Computed values

- rs-Al0.75Sc0.25N with 50 cation% Ga, stress-free, one quasi-random Ga24Sc12Al12N48 cell: r²SCAN (remark: the same calculation in r2SCAN+rVV10 missed its lab check) energy referenced to the wurtzite polymorph 435.5 meV per formula unit
- rock-salt GaN co-doped with 4.17 at.% Ca and 2.08 at.% Ta (cation basis), stress-free, one quasi-random Ga45Ca2TaN48 cell: r²SCAN+rVV10 (remark: this method missed its lab check) energy referenced to the wurtzite polymorph 766.6 meV per formula unit
- hexagonal GaN (layered, basal planes fixed flat) with 12.5% Ca cation-site occupancy and a compensating N-site vacancy fraction of 4.17%, stress-free, one quasi-random Ga42Ca6N46 cell: DFT-LDA (remark: not checked against measurements) energy referenced to the wurtzite polymorph 329.4 meV per formula unit
- zinc blende Al0.75Sc0.25N with Be on 12.5% of the cation sites and compensating vacancies on 4.17% of the N sites, stress-free, one quasi-random Al30Sc12Be6N46 cell: GGA-PBEsol (remark: not checked against measurements) energy referenced to the wurtzite polymorph 77.4 meV per formula unit